We ran Boltzmann equation in r2SCAN, with P's mass set to 65.4 on wurtzite-derived Zn₂PN₃ (temperature: 300, grain: 20, mass of: P, mass: 65.4) and found that its κ_l,avg (300 K, BTE, r2SCAN, mass of one element modified) is 30.69 W/(m·K), its phonon thermal conductivity κ_ph in the highest-κ direction at room temperature, from the Boltzmann equation with r2SCAN and a modified mass for one element is 34.00 W/(m·K), its lattice thermal conductivity along the least conductive direction at room temperature (BTE, r2SCAN, one element's atomic mass modified) is 28.24 W/(m·K), its ratio of κ_ph along the most conductive direction to that along the least conductive at room temperature with one element assigned a different mass (Boltzmann transport, r²SCAN meta-GGA) is 1.20, its isotopically pure average lattice thermal conductivity at room temperature (r2SCAN, BTE, one element's mass changed) is 31.77 W/(m·K) and its average frequency-normalised phonon broadening at room temperature from Boltzmann transport in r2SCAN with a modified mass for one element is 1.20 %.
We ran DD-r2SCANH with spin-orbit coupling on rhombohedral CdGaSbS (space group #160) and found that its energy by which the lowest direct gap exceeds the band gap with the DD-r2SCANH functional is 0.00 eV.
When tetragonal Cd₅Te₄Se (space group #82) is calculated with r2SCAN+rVV10, without spin-orbit coupling, over all directions, the electron effective mass m* is 0.10 m_0.
When hexagonal GaHf₄N₃ (space group #194) is calculated with r²SCAN, the calculated density is 12.74 g/cm³, the energy relative to competing phases is 30 meV/atom, the cohesive energy E_c is 6.95 eV per atom and the density of states at the Fermi level is 0.22 per eV per atom.
When the (112) surface of CuAu-ordered Ga2SbAs (space group P-4m2) is calculated with r2SCAN+rVV10, the IP is 4.86 eV.
When a MgZn2-type KNa₂(101̄2) slab is calculated with r²SCAN, the work function Φ is 2.37 eV.
When BaCuCl3 (space group P21/c) is calculated with strained cells' levels (r2SCAN, without spin-orbit coupling), the conduction-band deformation potential is 0.8 eV.
We ran r²SCAN on a tetragonal NaAgGa₂O₄(110) slab (space group #82) and found that its surface energy per unit area is 1.20 J/m2.
We ran r2SCAN, from the optical spectrum on hexagonal Cu₃Zn (space group #187) and found that its plasma frequency ω_p of the free electrons is 8.48 eV.
When antiperovskite Nd₃InC is calculated with r2SCAN+rVV10, the bulk elastic modulus is 69 GPa.
We ran r²SCAN on orthorhombic HgZn₂Se₃ (space group #44) and found that its average volume per atom is 24.8 Å^3/atom.
When orthorhombic Ag₂BiO₃ (space group #34) is calculated with strained cells' levels (r2SCAN, without spin-orbit coupling), the conduction-band deformation potential is 5.5 eV.
When orthorhombic VMn₂B₄ (space group #71) is calculated with r²SCAN, the bulk elastic modulus is 257 GPa.
When orthorhombic BaPdGe₂ (space group #59) is calculated with r2SCAN+rVV10, the heat of formation is -0.68 eV per atom.
When tetragonal Cr₂Mn₃Ga (space group #123) is calculated with r²SCAN, the heat of formation is -0.06 eV per atom.
We ran r²SCAN on an orthorhombic HfTa₃Si₂(100) slab (space group #42) and found that its work function Φ is 4.52 eV.